Simulation summary

| formula | space group | system | method | result |
|---|---|---|---|---|
| PdGe₂ | Cmce | - | MACE-MPA-0 (machine-learned potential) | E_f -0.23 eV/atom |
| In₂Al₅ | R3̄m | +2.4% strain along [112̄0], no Poisson relaxation | GGA-PBE | DOS near EF (about ±0.2 eV) 0.453 states/eV per atom; strain energy 2.611 meV per atom; stress along the uniaxial loading direction (positive for tension) 1.722 GPa |
| alpha-quartz GeO2 | P3221 | -0.75% uniaxial strain along [1-100] | WC | strain energy 0.086 meV per atom; stress along the uniaxial loading direction (positive for tension) -0.288 GPa |
| rock-salt InN | Fm-3m | - | BLYP | maximum zone-centre phonon frequency ω_max of the modelled cell 415.1 cm^-1 |